Calculated properties

compound, symmetry, case, method, net moment [μB/atom], measured
bcc Co, -, -, optB86b-vdW, 1.68, saturation moment per atom 1.41 μB (bcc)
Mn-Cu-Pt-Ga compound MnCuPtGa, "F4̄3m, No. 216", -, PBE, 0.96, -
lanthanum manganese aluminum oxide (La₂MnAlO₆), "P4/mmm, No. 123", at p = 4 GPa, PBEsol, 0.33, -
lithium iron palladium oxide (Li₃Fe₃PdO₈), "R3̄m, No. 166", under biaxial strain of -0.8% in the (0001) plane, PBEsol, 0.97, -